First-principles data

r2SCAN meta-GGA gives monoclinic Al2CFe2Y2 in C2/m an elastic constant (C44) of 60.9 GPa, an elastic constant (C55) of 60.7 GPa, an elastic constant (C66) of 89.2 GPa, an elastic constant (C15) of -2.5 GPa, an elastic constant (C25) of -4.1 GPa and an elastic constant (C35) of 16.2 GPa.
r2SCAN meta-GGA predicts that orthorhombic CrPW in Pnma has an elastic constant (C11) of 342 GPa, an elastic constant (C12) of 254 GPa, an elastic constant (C13) of 128 GPa, an elastic constant (C22) of 349 GPa, an elastic constant (C23) of 181 GPa and an elastic constant (C33) of 417 GPa.
r2SCAN meta-GGA predicts that Hf3ZrPd2 in P4mm has an elastic constant (C11) of 230 GPa, an elastic constant (C12) of 88.0 GPa, an elastic constant (C13) of 117 GPa, an elastic constant (C33) of 160 GPa, an elastic constant (C44) of 71.0 GPa and an elastic constant (C66) of 58.2 GPa.
r2SCAN meta-GGA predicts that monoclinic P3Sc2Ti in C2/m has an elastic constant (C44) of 93.4 GPa, an elastic constant (C55) of 92.8 GPa, an elastic constant (C66) of 76.3 GPa, an elastic constant (C15) of -23.8 GPa, an elastic constant (C25) of 23.9 GPa and an elastic constant (C35) of -0.1 GPa.
r2SCAN meta-GGA predicts that Mg2Pt4Cu2B in I4/mmm has an elastic constant (C11) of 320 GPa, an elastic constant (C12) of 118 GPa, an elastic constant (C13) of 121 GPa, an elastic constant (C33) of 226 GPa, an elastic constant (C44) of 28.5 GPa and an elastic constant (C66) of 54.8 GPa.
r2SCAN+rVV10 gives triclinic C23H28NO3P in P1 an elastic constant (C24) of -3.9 GPa, an elastic constant (C25) of -0.6 GPa, an elastic constant (C26) of 0.3 GPa, an elastic constant (C34) of 4.6 GPa, an elastic constant (C35) of -0.9 GPa and an elastic constant (C36) of 0.5 GPa.
r2SCAN meta-GGA gives tetragonal AsMg2NZn in P4/mmm an elastic constant (C11) of 176 GPa, an elastic constant (C12) of 50.5 GPa, an elastic constant (C13) of 68.5 GPa, an elastic constant (C33) of 196 GPa, an elastic constant (C44) of 71.7 GPa and an elastic constant (C66) of 76.9 GPa.
r2SCAN meta-GGA predicts that cubic IrMgNd4 in F-43m has an elastic constant (C11) of 83.6 GPa, an elastic constant (C12) of 37.9 GPa and an elastic constant (C44) of 23.8 GPa.